Computed values

We ran transition-state theory on RPBE with r2SCAN+rVV10's prefactor on a single Cu adatom at a close-packed step on Cu(100) with Ni in every other edge site (remark: the same calculation in r2SCAN+rVV10 missed its lab check on barriers; the added element's arrangement is assumed) and found that its step-down hop rate per path at 25 °C is 160 s⁻¹, its step-down hop rate per path at 100 °C is 19000 s⁻¹, its step-down hop rate per path at 250 °C is 4.6e+06 s⁻¹ and its step-down hop rate per path at 400 °C is 9.7e+07 s⁻¹.

We ran transition-state theory on PBEsol with r2SCAN+rVV10's prefactor on a single Cu adatom at a close-packed step of Ir(100) (remark: the same calculation in r2SCAN+rVV10 missed its lab check on barriers) and found that its step-down hop rate per path at 25 °C is 0.00028 s⁻¹, its step-down hop rate per path at 100 °C is 0.49 s⁻¹, its step-down hop rate per path at 250 °C is 2400 s⁻¹ and its step-down hop rate per path at 400 °C is 270000 s⁻¹.